Relaxed structures from a DFT study of these cases:
- N on O's site with added H near the interface of amorphous HfO2 on amorphous In2O3
- N on O's site near the interface of amorphous HfO2 on amorphous In2O3

They can include metastable forms and reference structures, such as a clean host or a free molecule. Learned potentials proposed many of the starting structures, and made any amorphous part.

A periodic cell (HHf40In52NO157, charge +5, net moment 1 μB), relaxed in r2SCAN:
251
Lattice="11 0 0 0 11 0 0 0 26.2338" pbc="T T T"
Hf 5.984 5.132 0.308
O 4.318 6.259 0.299
O 9.627 6.945 0.257
Hf 7.789 8.02 0.308
In 2.36 5.502 0.376
O 5.855 9.285 0.387
O 1.033 0.813 0.614
In 9.745 0.033 0.675
O 7.743 0.833 0.69
O 9.994 3.94 0.675
O 2.553 3.515 1.028
In 4.128 8.126 1.139
O 2.557 9.557 1.126
O 7.401 6.347 1.535
In 5.909 0.183 1.569
In 0.574 2.752 1.56
In 0.635 8.34 1.642
O 3.934 1.22 1.724
O 8.58 9.334 1.694
In 8.077 2.772 1.879
O 2.252 6.961 1.931
In 9.683 5.544 1.981
O 9.805 1.555 2.213
O 5.48 4.468 2.162
In 2.238 0.152 2.494
O 6.446 1.893 2.809
In 4.09 3.066 2.807
O 0.558 4.508 2.879
O 10.695 7.05 3.027
O 4.927 7.532 3.009
O 0.525 9.991 3.104
O 8.363 4.39 3.281
In 6.392 5.997 3.346
O 1.356 1.835 3.429
O 5.99 10.149 3.518
In 1.875 6.095 3.732
In 8.022 9.29 3.68
In 10.369 0.861 4.081
O 3.083 4.416 4.309
O 7.706 7.355 4.385
In 4.449 8.834 4.541
O 2.989 10.441 4.532
In 6.347 0.977 4.691
O 4.444 2.169 4.671
O 8.362 0.09 4.819
In 1.057 3.515 4.765
In 9.893 6.883 4.932
O 2.563 7.668 4.987
O 9.848 8.9 5.005
In 1.112 9.381 5.124
O 10.149 2.686 5.195
O 6.245 5.12 5.261
In 8.338 3.744 5.375
O 0.618 5.633 5.584
O 0.12 0.133 5.871
In 4.622 3.999 5.866
In 3.318 1.009 6.013
O 6.894 2.493 6.086
O 8.849 5.634 6.174
O 5.252 8.094 6.292
O 5.392 0.094 6.423
In 6.94 6.801 6.39
O 1.748 2.522 6.545
In 9.193 10.097 6.581
O 0.821 8.384 6.927
In 2.275 6.777 6.986
In 10.959 1.736 7.402
O 4.23 2.505 7.419
O 3.962 5.407 7.38
O 7.815 8.616 7.355
In 10.39 5.131 7.528
O 9.445 3.284 7.708
N 2.873 10.604 7.718
In 6.124 1.611 7.845
In 5.741 9.482 7.818
O 9.791 0.202 8.223
O 1.381 5.098 8.162
O 1.655 10.863 8.211
O 7.231 5.817 8.403
In 2.744 3.557 8.461
O 10.247 6.922 8.636
O 3.776 10.616 8.711
In 0.417 9.038 8.887
O 6.825 10.959 8.948
O 2.081 7.561 9.079
In 5.28 5.715 9.167
In 8.301 7.538 9.15
O 5.429 7.933 9.196
O 6.409 3.058 9.265
O 1.262 2.273 9.421
In 8.348 3.774 9.52
H 2.75 7.658 9.822
O 9.542 9.159 9.92
In 8.622 0.108 10.034
In 0.766 6.015 9.984
O 3.964 4.303 10.069
O 10.183 4.604 10.099
In 2.31 0.583 10.246
O 9.218 2.017 10.677
O 1.184 9.96 10.721
In 5.35 2.868 11.111
In 0.148 2.987 11.128
O 7.612 7.625 11.147
In 5.33 8.135 11.231
O 3.257 7.503 11.322
O 3.625 1.615 11.384
O 7.399 4.247 11.427
O 5.489 6.051 11.399
O 1.536 4.805 11.61
O 0.219 7.227 11.564
O 6.59 1.423 12.022
In 3.533 5.477 11.997
In 9.418 8.391 11.963
O 8.578 10.402 12.148
In 1.71 8.599 12.189
In 8.213 2.711 12.531
In 7.355 5.996 12.567
O 0.884 1.682 12.737
O 10.111 3.728 12.933
O 4.479 3.74 12.984
In 10.94 5.6 13.001
O 5.621 8.98 13.072
In 2.856 2.392 13.22
In 6.708 10.713 13.155
O 9.187 6.787 13.365
O 10.965 9.058 13.408
O 3.017 9.148 13.657
In 9.975 10.836 13.72
O 9.123 1.65 14.086
O 3.811 6.126 14.098
O 7.058 3.467 14.269
O 1.529 3.937 14.251
O 6.465 6.117 14.461
Hf 0.03 2.651 14.62
O 3.596 1.074 14.654
Hf 5.323 4.376 14.84
O 0.649 6.456 14.757
Hf 4.42 8.146 14.782
O 8.743 9.334 14.764
In 2.155 10.532 14.925
O 6.78 0.434 15.124
O 0.363 0.561 15.16
Hf 10.378 8.053 15.284
Hf 2.325 5.526 15.515
Hf 7.862 2.268 15.74
O 9.6 3.657 15.706
O 6.152 8.496 15.746
O 1.151 8.86 15.751
O 3.533 3.894 15.884
O 3.799 9.783 16.134
Hf 4.851 0.668 16.274
O 9.141 6.545 16.266
O 3.297 7.206 16.313
O 5.836 2.618 16.383
Hf 7.091 6.876 16.398
Hf 7.987 10.075 16.518
O 9.049 0.829 16.612
O 0.832 2.439 16.61
O 5.68 5.381 16.671
O 9.993 9.401 16.971
Hf 9.325 4.769 17.347
O 1.671 5.069 17.369
Hf 2.227 8.535 17.422
Hf 0.011 0.772 17.451
O 6.199 10.741 17.498
O 7.997 3.252 17.584
O 3.589 1.214 17.685
Hf 2.486 3.135 17.676
O 7.736 8.374 17.731
O 1.474 10.431 17.884
Hf 6.176 4.014 18.028
O 0.598 7.485 18.118
O 7.566 5.658 18.237
O 4.313 3.524 18.553
O 10.553 4.455 18.826
Hf 9.885 8.617 18.863
O 8.434 10.348 18.864
O 1.421 1.677 18.976
O 10.001 1.549 19.084
O 3.128 9.056 19.216
Hf 6.518 9.673 19.157
Hf 2.863 0.151 19.405
Hf 1.164 5.817 19.369
O 5.789 7.844 19.379
O 3.092 6.286 19.539
O 2.067 3.888 19.655
O 9.009 7.174 19.908
O 4.927 10.73 19.931
O 6.112 4.405 20.113
Hf 0.169 2.915 20.165
Hf 7.098 6.376 20.212
O 10.476 9.886 20.287
Hf 8.906 0.551 20.484
Hf 4.055 3.647 20.534
Hf 3.988 7.657 20.502
O 0.466 7.394 20.647
O 7.189 1.76 20.661
O 3.623 1.686 20.835
O 7.16 10.195 21.113
O 0.238 4.867 21.235
O 1.898 10.723 21.234
O 8.391 5.084 21.266
O 9.546 2.436 21.428
O 5.441 6.595 21.458
Hf 5.61 0.736 21.561
Hf 0.814 9.063 21.747
Hf 9.867 6.477 21.817
Hf 7.428 3.462 21.861
O 1.05 2.402 22.008
O 3.156 4.678 21.984
O 7.765 7.537 22.02
O 2.744 8.069 22.041
O 5.357 2.825 22.19
O 9.33 0.048 22.433
O 9.998 8.435 22.661
Hf 2.511 1.052 22.799
O 4.265 10.872 22.778
Hf 8.071 9.454 22.922
Hf 1.316 4.365 23.015
O 0.686 6.413 23.236
Hf 10.265 1.691 23.322
O 6.457 4.758 23.27
Hf 6.375 6.802 23.366
O 6.789 0.311 23.548
O 8.268 2.852 23.63
Hf 4.425 4.345 23.615
O 6.164 8.835 23.659
O 2.96 2.783 23.809
O 4.45 6.435 23.786
O 0.86 0.501 23.852
O 9.253 6.122 23.851
O 1.127 8.938 23.869
Hf 2.59 7.283 23.967
O 10.866 3.526 24.127
O 2.516 5.163 24.513
Hf 5.021 10.238 24.591
Hf 10.489 7.67 24.702
O 3.176 0.418 24.888
O 8.62 8.833 24.853
In 9.157 4.422 25.02
O 3.476 8.869 25.005
O 9.367 1.053 25.059
Hf 7.387 1.611 25.063
O 6.827 6.593 25.359
Hf 1.699 10.187 25.438
O 4.885 3.757 25.492
O 5.5 0.95 25.711
O 1.282 7.164 25.729
In 3.584 2.146 25.948
O 7.459 3.563 26.151
O 10.892 9.403 26.212

A periodic cell (HHf40In52NO157, charge +6), relaxed in r2SCAN:
251
Lattice="11 0 0 0 11 0 0 0 26.2338" pbc="T T T"
Hf 6.011 5.143 0.315
O 4.342 6.26 0.315
Hf 7.825 8.032 0.33
In 2.382 5.508 0.377
O 9.706 7.037 0.361
O 5.866 9.302 0.409
O 1.054 0.865 0.615
In 9.757 0.065 0.681
O 7.753 0.871 0.702
O 10.02 4.012 0.716
O 2.577 3.531 1.052
In 4.13 8.141 1.104
O 2.568 9.573 1.126
In 5.922 0.19 1.559
In 0.586 2.798 1.58
O 7.444 6.356 1.556
In 0.603 8.315 1.631
O 3.953 1.226 1.736
O 8.561 9.39 1.695
In 8.077 2.788 1.883
O 2.262 6.978 1.925
In 9.715 5.579 2.091
O 9.818 1.584 2.226
O 5.528 4.491 2.182
In 2.225 0.204 2.435
O 6.424 1.905 2.805
In 4.178 3.056 2.823
O 0.584 4.512 2.933
O 4.913 7.539 3.003
O 10.781 7.061 3.148
O 0.569 10.021 3.079
O 8.391 4.361 3.301
In 6.417 6.024 3.361
O 1.363 1.844 3.454
O 5.973 10.17 3.569
In 1.93 6.118 3.732
In 8.003 9.3 3.677
In 10.38 0.883 4.088
O 3.139 4.436 4.307
O 7.671 7.377 4.413
In 4.428 8.878 4.474
In 6.351 1.008 4.701
O 4.478 2.204 4.724
O 3.013 10.495 4.655
O 8.358 0.16 4.846
In 1.126 3.523 4.794
O 9.769 9.013 4.829
O 2.598 7.739 5.032
In 1.148 9.44 5.054
In 10.165 7.047 5.168
O 10.223 2.686 5.273
O 6.333 5.1 5.284
In 8.406 3.76 5.374
O 0.803 5.63 5.611
O 0.178 0.15 5.882
In 4.622 4.097 5.878
In 3.355 1.054 6.086
O 6.961 2.491 6.076
O 9.042 5.632 6.159
O 5.281 8.002 6.268
In 7.166 6.721 6.381
O 5.335 0.09 6.49
In 9.268 10.086 6.536
O 1.78 2.454 6.596
H 4.707 7.256 6.61
O 0.431 8.337 6.693
In 2.139 6.757 6.988
O 4.122 5.743 7.237
O 7.86 8.603 7.289
In 10.887 1.765 7.372
O 4.269 2.606 7.428
O 9.358 3.237 7.734
In 6.191 1.709 7.828
In 10.353 5.083 7.754
In 5.931 9.501 7.794
O 1.422 5.002 8.195
O 10.016 0.035 8.258
O 7.283 5.734 8.387
O 3.007 10.985 8.425
In 2.679 3.38 8.563
O 10.147 6.951 8.662
O 6.965 0.051 8.838
O 1.946 7.68 8.85
In 0.213 8.91 8.815
N 3.902 10.231 8.899
In 5.287 5.68 9.13
In 8.157 7.525 9.228
O 5.741 7.922 9.159
O 6.365 3.134 9.283
O 1.13 2.149 9.361
In 8.308 3.819 9.566
O 9.387 9.13 9.936
In 8.697 0.118 10.041
O 3.916 4.316 10.007
O 10.215 4.665 9.998
In 1.009 6.133 9.976
O 3.888 10.093 10.128
In 1.999 0.665 10.642
O 0.997 9.925 10.584
O 9.191 2.053 10.658
In 5.333 2.889 11.118
In 0.106 3.072 11.076
O 7.572 7.622 11.248
In 5.169 8.139 11.161
O 3.577 1.738 11.33
O 5.463 6.046 11.319
O 3.157 7.397 11.322
O 7.413 4.27 11.47
O 0.163 7.211 11.523
O 1.526 4.794 11.585
O 6.56 1.422 12.005
In 3.536 5.456 12.01
In 9.383 8.396 11.985
In 1.664 8.602 12.081
O 8.556 10.432 12.164
O 0.993 1.603 12.442
In 8.189 2.691 12.541
In 7.319 6.026 12.595
O 10.129 3.707 12.912
O 4.508 3.758 12.985
In 10.924 5.611 12.964
O 5.56 8.958 13.022
In 6.65 10.691 13.12
In 2.865 2.426 13.236
O 9.2 6.79 13.413
O 10.95 9.061 13.379
O 2.968 9.146 13.574
In 9.909 10.801 13.777
O 9.127 1.661 14.085
O 3.817 6.111 14.106
O 1.53 3.872 14.221
O 7.057 3.438 14.279
O 6.47 6.076 14.481
O 3.595 1.056 14.616
Hf 10.983 2.673 14.653
Hf 4.383 8.15 14.74
O 0.642 6.405 14.752
O 8.712 9.287 14.76
Hf 5.325 4.351 14.864
In 2.133 10.512 14.866
O 6.775 0.416 15.102
O 0.384 0.607 15.068
Hf 10.357 8.005 15.264
Hf 2.327 5.517 15.518
Hf 7.841 2.246 15.747
O 9.592 3.659 15.72
O 6.113 8.468 15.711
O 1.121 8.858 15.725
O 3.518 3.868 15.873
O 3.771 9.775 16.086
Hf 4.833 0.652 16.257
O 9.118 6.53 16.28
O 3.267 7.204 16.294
O 5.822 2.603 16.381
Hf 7.06 6.868 16.406
Hf 7.974 10.053 16.514
O 9.062 0.804 16.583
O 0.81 2.437 16.619
O 5.661 5.364 16.691
O 9.967 9.356 16.958
Hf 9.304 4.769 17.373
O 1.682 5.059 17.373
Hf 2.205 8.543 17.398
Hf 0.002 0.779 17.469
O 6.186 10.73 17.482
O 7.985 3.234 17.586
O 3.574 1.195 17.668
Hf 2.482 3.124 17.684
O 7.695 8.369 17.72
O 1.45 10.428 17.881
Hf 6.17 4.002 18.048
O 0.603 7.477 18.115
O 7.555 5.646 18.253
O 4.309 3.5 18.559
O 10.552 4.46 18.832
Hf 9.894 8.611 18.867
O 8.434 10.341 18.855
O 1.419 1.674 18.98
O 9.995 1.552 19.083
O 3.122 9.05 19.194
Hf 6.516 9.671 19.154
Hf 2.861 0.143 19.405
Hf 1.17 5.817 19.373
O 5.789 7.843 19.385
O 3.101 6.267 19.56
O 2.063 3.884 19.662
O 8.998 7.184 19.914
O 4.924 10.725 19.93
O 6.099 4.411 20.125
Hf 0.168 2.918 20.174
Hf 7.094 6.379 20.231
O 10.478 9.891 20.285
Hf 8.903 0.545 20.487
Hf 4.05 3.651 20.541
Hf 3.988 7.661 20.497
O 0.457 7.397 20.643
O 7.19 1.763 20.663
O 3.627 1.685 20.837
O 7.165 10.193 21.113
O 0.239 4.868 21.243
O 1.903 10.724 21.234
O 8.395 5.086 21.278
O 9.551 2.429 21.431
O 5.443 6.617 21.475
Hf 5.611 0.739 21.557
Hf 0.816 9.066 21.747
Hf 9.87 6.481 21.832
Hf 7.429 3.465 21.873
O 1.056 2.406 22.013
O 3.16 4.682 21.996
O 7.779 7.529 22.045
O 2.745 8.076 22.037
O 5.359 2.827 22.199
O 9.334 0.048 22.437
O 10.007 8.439 22.67
Hf 2.518 1.058 22.8
O 4.27 10.874 22.779
Hf 8.079 9.456 22.932
Hf 1.322 4.37 23.022
O 0.699 6.42 23.235
Hf 10.273 1.691 23.323
O 6.462 4.766 23.28
Hf 6.377 6.811 23.386
O 6.794 0.319 23.551
O 8.279 2.862 23.636
Hf 4.433 4.346 23.626
O 6.178 8.842 23.676
O 2.966 2.787 23.818
O 4.457 6.437 23.804
O 0.87 0.501 23.853
O 9.285 6.132 23.899
O 1.136 8.943 23.871
Hf 2.598 7.287 23.961
O 10.88 3.52 24.14
O 2.522 5.167 24.52
Hf 5.032 10.256 24.588
Hf 10.508 7.686 24.716
O 3.187 0.428 24.893
O 8.64 8.834 24.865
In 9.188 4.418 25.046
O 3.491 8.873 25.008
O 9.371 1.06 25.062
Hf 7.394 1.624 25.062
O 6.853 6.608 25.38
Hf 1.715 10.188 25.434
O 4.9 3.767 25.507
O 5.509 0.962 25.715
O 1.306 7.182 25.729
In 3.58 2.163 25.951
O 7.481 3.575 26.157
O 10.913 9.447 26.222

A periodic cell (HHf40In52NO157, charge +4), relaxed in r2SCAN:
251
Lattice="11 0 0 0 11 0 0 0 26.2338" pbc="T T T"
Hf 5.999 5.153 0.309
O 4.323 6.259 0.286
O 9.664 6.993 0.308
Hf 7.818 8.019 0.325
In 2.357 5.504 0.38
O 5.846 9.3 0.373
O 1.04 0.836 0.598
In 9.754 0.06 0.682
O 7.741 0.863 0.69
O 10.046 4.02 0.688
O 2.564 3.522 1.009
In 4.124 8.13 1.125
O 2.562 9.575 1.111
O 7.381 6.384 1.53
In 5.915 0.178 1.559
In 0.591 2.789 1.569
O 3.951 1.225 1.712
In 0.615 8.344 1.654
O 8.56 9.381 1.669
In 8.059 2.79 1.885
O 2.261 6.984 1.914
In 9.759 5.56 2.095
O 9.809 1.598 2.199
O 5.532 4.486 2.162
In 2.243 0.196 2.461
O 6.406 1.905 2.798
In 4.203 3.04 2.832
O 0.612 4.527 2.903
O 4.902 7.52 3.005
O 10.766 7.079 3.124
O 0.548 10.039 3.062
O 8.386 4.38 3.269
O 1.352 1.854 3.432
In 6.418 6.017 3.363
O 5.982 10.161 3.542
In 1.979 6.126 3.74
In 8.018 9.292 3.669
In 10.369 0.896 4.076
O 3.165 4.424 4.283
O 7.667 7.375 4.4
In 4.44 8.88 4.479
O 3.011 10.506 4.585
In 6.347 0.992 4.705
O 4.484 2.186 4.729
O 8.358 0.164 4.813
In 1.129 3.533 4.788
O 9.775 9.013 4.836
O 2.614 7.752 5.03
In 1.151 9.45 5.051
O 10.213 2.701 5.247
In 10.195 7.048 5.17
O 6.35 5.08 5.282
In 8.391 3.763 5.365
O 0.829 5.628 5.593
O 0.173 0.158 5.873
In 4.625 4.089 5.887
In 3.341 1.042 6.082
O 6.968 2.469 6.081
O 9.051 5.632 6.145
O 5.291 7.982 6.268
In 7.18 6.716 6.378
O 5.313 0.059 6.492
In 9.245 10.106 6.529
O 1.774 2.464 6.599
H 4.712 7.24 6.61
O 0.459 8.321 6.687
In 2.152 6.773 7.005
O 4.125 5.733 7.253
O 7.867 8.597 7.293
In 10.886 1.767 7.366
O 4.27 2.592 7.437
O 9.358 3.232 7.743
In 10.355 5.077 7.74
In 6.19 1.699 7.836
In 5.934 9.488 7.799
O 1.421 5.015 8.198
O 10.043 0.021 8.265
O 7.313 5.703 8.411
In 2.676 3.391 8.549
O 3.056 10.983 8.575
O 10.156 6.946 8.671
In 0.214 8.934 8.797
O 6.958 0.042 8.859
O 1.938 7.694 8.883
N 3.949 10.215 9.018
In 5.302 5.653 9.131
In 8.16 7.521 9.227
O 5.767 7.897 9.162
O 6.361 3.119 9.31
O 1.143 2.159 9.396
In 8.302 3.839 9.559
O 9.391 9.126 9.943
In 8.71 0.122 10.025
O 3.915 4.299 10.033
O 10.219 4.667 10.017
In 0.969 6.136 9.971
O 3.949 10.053 10.25
O 0.978 9.943 10.621
In 1.996 0.671 10.66
O 9.191 2.054 10.677
In 5.311 2.868 11.123
In 0.102 3.075 11.086
In 5.201 8.134 11.164
O 5.476 6.037 11.338
O 7.575 7.635 11.266
O 3.568 1.711 11.402
O 3.191 7.407 11.361
O 7.44 4.284 11.485
O 0.173 7.217 11.548
O 1.522 4.802 11.606
O 6.543 1.43 12.05
In 3.54 5.452 11.995
In 9.399 8.403 11.976
In 1.684 8.608 12.069
O 8.56 10.437 12.167
O 0.959 1.618 12.526
In 8.187 2.692 12.537
In 7.332 6.034 12.601
O 10.124 3.718 12.934
O 4.506 3.759 13.005
In 10.93 5.617 12.97
O 5.567 8.946 13.054
In 6.66 10.68 13.124
In 2.858 2.438 13.266
O 9.214 6.814 13.436
O 10.963 9.07 13.393
O 2.967 9.142 13.596
In 9.922 10.814 13.755
O 9.118 1.661 14.092
O 3.833 6.106 14.124
O 1.528 3.887 14.245
O 7.059 3.457 14.293
O 6.484 6.091 14.496
O 3.575 1.062 14.649
Hf 10.987 2.666 14.637
Hf 4.39 8.149 14.738
O 0.643 6.41 14.766
O 8.708 9.305 14.763
Hf 5.324 4.369 14.86
In 2.123 10.509 14.87
O 6.768 0.42 15.113
O 0.366 0.594 15.104
Hf 10.353 8.011 15.25
Hf 2.328 5.522 15.52
Hf 7.836 2.25 15.746
O 9.599 3.655 15.724
O 6.108 8.474 15.742
O 1.119 8.854 15.733
O 3.522 3.872 15.883
O 3.768 9.777 16.098
Hf 4.83 0.649 16.261
O 9.119 6.537 16.286
O 3.267 7.206 16.303
O 5.82 2.603 16.391
Hf 7.059 6.872 16.414
Hf 7.975 10.062 16.514
O 9.05 0.814 16.597
O 0.816 2.437 16.617
O 5.653 5.373 16.7
O 9.973 9.38 16.956
Hf 9.306 4.771 17.363
O 1.679 5.06 17.374
Hf 2.203 8.541 17.398
Hf 0.001 0.775 17.456
O 6.182 10.729 17.491
O 7.984 3.241 17.586
O 3.581 1.198 17.681
Hf 2.481 3.126 17.679
O 7.718 8.374 17.727
O 1.454 10.432 17.879
Hf 6.167 4.004 18.044
O 0.595 7.479 18.115
O 7.554 5.648 18.252
O 4.307 3.503 18.56
O 10.55 4.458 18.826
Hf 9.883 8.615 18.853
O 8.43 10.351 18.853
O 1.418 1.674 18.979
O 9.996 1.553 19.078
O 3.118 9.056 19.193
Hf 6.515 9.67 19.154
Hf 2.859 0.144 19.405
Hf 1.165 5.817 19.37
O 5.786 7.84 19.365
O 3.092 6.283 19.543
O 2.064 3.885 19.656
O 8.999 7.183 19.906
O 4.922 10.713 19.94
O 6.098 4.409 20.121
Hf 0.168 2.917 20.168
Hf 7.093 6.379 20.225
O 10.474 9.887 20.275
Hf 8.903 0.548 20.481
Hf 4.052 3.639 20.541
Hf 3.984 7.667 20.49
O 0.46 7.393 20.642
O 7.187 1.761 20.654
O 3.624 1.679 20.833
O 7.168 10.193 21.107
O 0.239 4.866 21.231
O 1.895 10.724 21.23
O 8.397 5.082 21.259
O 9.546 2.432 21.423
O 5.438 6.623 21.456
Hf 5.616 0.731 21.568
Hf 0.813 9.063 21.744
Hf 9.869 6.479 21.824
Hf 7.429 3.464 21.865
O 1.054 2.405 22.002
O 3.161 4.684 21.978
O 7.773 7.529 22.028
O 2.741 8.077 22.03
O 5.359 2.818 22.193
O 9.335 0.049 22.427
O 10.002 8.438 22.655
Hf 2.513 1.054 22.801
O 4.263 10.871 22.773
Hf 8.079 9.458 22.927
Hf 1.323 4.369 23.014
O 6.452 4.774 23.24
O 0.696 6.418 23.221
Hf 10.264 1.696 23.323
Hf 6.37 6.817 23.374
O 6.793 0.324 23.534
O 8.273 2.866 23.628
Hf 4.428 4.351 23.618
O 6.165 8.85 23.645
O 0.859 0.509 23.847
O 2.962 2.79 23.797
O 4.449 6.442 23.782
O 9.279 6.128 23.867
O 1.127 8.947 23.863
Hf 2.589 7.288 23.963
O 10.871 3.529 24.12
O 2.521 5.167 24.506
Hf 5.022 10.244 24.594
Hf 10.498 7.685 24.712
O 8.626 8.831 24.841
O 3.178 0.429 24.88
O 3.479 8.876 24.991
O 9.362 1.056 25.051
Hf 7.385 1.631 25.063
In 9.187 4.439 25.051
O 6.85 6.598 25.346
Hf 1.703 10.196 25.444
O 4.911 3.76 25.481
O 5.503 0.961 25.694
O 1.294 7.171 25.712
In 3.587 2.16 25.947
O 7.482 3.579 26.146
O 10.897 9.421 26.208

A periodic cell (HHf40In52NO157, charge +6), relaxed in r2SCAN:
251
Lattice="11 0 0 0 11 0 0 0 26.2338" pbc="T T T"
O 10.874 9.369 0.014
O 9.559 6.836 0.173
Hf 7.764 7.976 0.241
Hf 5.946 5.121 0.308
O 4.276 6.255 0.316
In 2.32 5.501 0.435
O 5.835 9.311 0.381
In 9.702 0.011 0.641
O 1.009 0.775 0.625
O 7.717 0.842 0.664
O 9.904 3.845 0.678
O 2.536 3.495 1.02
In 4.137 8.133 1.118
O 2.554 9.561 1.166
In 5.852 0.263 1.508
In 0.55 2.716 1.522
O 7.358 6.358 1.524
O 8.534 9.302 1.632
O 3.904 1.234 1.733
In 0.681 8.372 1.689
In 8.108 2.777 1.85
In 9.733 5.519 1.933
O 2.269 6.976 2.029
O 9.789 1.493 2.224
O 5.45 4.463 2.174
In 2.223 0.141 2.531
O 6.495 1.891 2.814
In 4.06 3.069 2.817
O 0.583 4.531 2.752
O 10.577 7.13 2.966
O 5.061 7.598 2.988
O 8.371 4.433 3.28
In 6.442 5.947 3.343
O 0.538 9.937 3.256
O 1.327 1.823 3.401
In 7.671 9.265 3.466
O 5.813 10.253 3.492
In 1.847 6.127 3.837
In 10.37 0.747 4.069
O 3.032 4.409 4.312
O 7.679 7.457 4.435
In 4.38 8.862 4.462
O 3.005 10.511 4.608
In 6.343 1 4.692
O 4.48 2.217 4.706
In 1.029 3.469 4.702
O 8.39 10.79 4.729
In 9.762 6.928 4.821
O 2.607 7.672 5.086
O 10.134 2.613 5.184
O 6.253 5.08 5.251
O 0.433 5.499 5.344
In 1.234 9.388 5.341
In 8.377 3.782 5.381
O 0.072 0.109 5.93
In 4.514 4.091 5.863
O 10.415 8.484 5.932
In 3.358 1.037 6.098
O 7.118 2.34 6.087
O 8.802 5.689 6.16
O 5.161 8.141 6.274
O 5.342 0.131 6.487
O 1.745 2.404 6.529
In 6.872 6.732 6.451
In 9.204 10.048 6.583
In 10.816 1.838 7.313
In 10.601 5.261 7.28
In 3.287 7.431 7.27
O 7.766 8.578 7.334
O 1.998 9.203 7.314
O 4.269 2.597 7.412
O 4.294 5.569 7.364
O 9.529 3.505 7.706
In 6.201 1.694 7.844
In 5.871 9.501 7.814
O 9.461 0.46 8.066
O 1.421 4.877 8.175
O 7.357 5.825 8.453
O 10.472 6.981 8.5
In 2.702 3.357 8.579
O 3.283 0.299 8.724
In 0.616 8.863 8.852
O 6.769 0.02 9.002
O 5.199 7.83 8.988
In 8.5 7.519 9.061
N 4.085 10.421 9.111
O 6.416 3.202 9.228
In 5.415 5.549 9.219
O 2.217 7.353 9.15
O 1.14 2.133 9.421
In 8.39 3.911 9.492
O 9.645 9.228 9.735
In 0.843 5.886 9.915
In 8.634 0.159 9.991
H 2.785 7.488 10.018
O 3.957 4.263 10.08
O 10.1 4.766 10.341
O 4.04 10.15 10.325
O 9.179 2.091 10.637
O 1.212 9.888 10.61
In 2.066 0.704 10.727
O 7.625 7.691 10.977
In 5.383 2.881 11.134
In 0.085 3.024 11.108
In 5.26 8.205 11.058
O 5.486 6.118 11.334
O 7.354 4.279 11.436
O 0.228 7.235 11.428
O 3.238 7.477 11.352
O 3.629 1.753 11.457
O 1.548 4.768 11.621
In 9.443 8.421 11.835
O 6.614 1.418 12.004
In 3.549 5.47 11.984
O 8.593 10.402 12.07
In 1.688 8.572 12.179
O 0.983 1.585 12.503
In 8.202 2.748 12.526
In 7.306 6.097 12.498
In 10.867 5.617 12.867
O 10.132 3.693 12.965
O 4.537 3.801 12.995
O 5.637 8.924 12.973
In 6.693 10.678 13.103
In 2.885 2.476 13.293
O 9.157 6.833 13.259
O 10.943 9.052 13.343
O 3.017 9.191 13.605
In 9.927 10.81 13.715
O 9.108 1.64 14.061
O 3.78 6.152 14.062
O 1.528 3.859 14.247
O 7.075 3.458 14.283
O 6.457 6.117 14.426
Hf 10.983 2.651 14.646
O 3.582 1.077 14.658
O 0.618 6.416 14.657
Hf 4.411 8.145 14.718
O 8.722 9.315 14.722
Hf 5.346 4.378 14.837
In 2.143 10.531 14.911
O 6.766 0.412 15.087
O 0.361 0.578 15.082
Hf 10.357 8.021 15.229
Hf 2.304 5.529 15.475
Hf 7.838 2.236 15.736
O 9.592 3.63 15.723
O 6.14 8.495 15.691
O 1.127 8.835 15.699
O 3.527 3.905 15.853
O 3.783 9.771 16.108
O 9.118 6.522 16.22
Hf 4.837 0.655 16.263
O 3.278 7.202 16.27
O 5.819 2.603 16.373
Hf 7.071 6.873 16.369
Hf 7.968 10.046 16.49
O 9.05 0.798 16.583
O 0.814 2.421 16.612
O 5.673 5.382 16.664
O 9.961 9.342 16.932
Hf 9.299 4.765 17.35
O 1.655 5.064 17.335
Hf 2.217 8.532 17.383
Hf 10.993 0.772 17.456
O 6.199 10.738 17.478
O 7.978 3.236 17.576
O 3.573 1.204 17.672
Hf 2.476 3.134 17.657
O 7.692 8.36 17.706
O 1.456 10.426 17.839
Hf 6.161 4.006 18.02
O 0.6 7.477 18.101
O 7.555 5.65 18.224
O 4.296 3.517 18.538
O 10.537 4.456 18.82
Hf 9.886 8.607 18.845
O 8.432 10.326 18.846
O 1.403 1.663 18.974
O 9.981 1.549 19.071
Hf 6.506 9.667 19.14
O 3.094 9.041 19.195
Hf 2.843 0.141 19.39
Hf 1.156 5.814 19.35
O 5.765 7.845 19.377
O 3.087 6.262 19.542
O 2.047 3.881 19.634
O 8.998 7.169 19.885
O 4.906 10.719 19.912
O 6.091 4.401 20.098
Hf 0.154 2.912 20.159
Hf 7.08 6.377 20.189
O 10.479 9.879 20.266
Hf 8.888 0.542 20.469
Hf 4.032 3.647 20.522
Hf 3.963 7.653 20.495
O 7.17 1.752 20.644
O 0.46 7.382 20.635
O 3.603 1.679 20.82
O 7.144 10.193 21.096
O 0.225 4.859 21.236
O 8.368 5.082 21.241
O 1.888 10.71 21.23
O 9.527 2.429 21.413
O 5.417 6.581 21.444
Hf 5.585 0.733 21.54
Hf 0.802 9.048 21.741
Hf 7.405 3.459 21.839
Hf 9.85 6.465 21.792
O 1.026 2.392 22.009
O 3.127 4.661 21.982
O 7.739 7.543 21.989
O 2.728 8.054 22.052
O 5.336 2.817 22.174
O 9.316 0.04 22.415
O 9.986 8.421 22.641
Hf 2.488 1.04 22.789
O 4.247 10.867 22.769
Hf 8.056 9.446 22.899
Hf 1.295 4.359 23.027
Hf 10.245 1.69 23.306
O 6.434 4.748 23.252
O 0.668 6.404 23.254
Hf 6.353 6.789 23.332
O 6.769 0.3 23.537
O 8.252 2.848 23.61
Hf 4.401 4.34 23.607
O 6.157 8.822 23.668
O 2.935 2.773 23.806
O 9.219 6.112 23.805
O 4.429 6.427 23.778
O 0.84 0.488 23.853
O 1.105 8.92 23.883
Hf 2.575 7.266 23.986
O 10.836 3.521 24.135
O 2.492 5.156 24.533
Hf 5.002 10.234 24.576
Hf 10.475 7.643 24.688
O 8.629 8.819 24.829
O 3.152 0.403 24.889
O 9.342 1.039 25.037
Hf 7.367 1.615 25.031
In 9.114 4.433 25.005
O 3.455 8.86 25.03
O 6.775 6.569 25.337
Hf 1.67 10.181 25.435
O 4.851 3.763 25.487
O 5.466 0.973 25.679
O 1.261 7.15 25.777
In 3.546 2.154 25.921
O 7.412 3.568 26.129
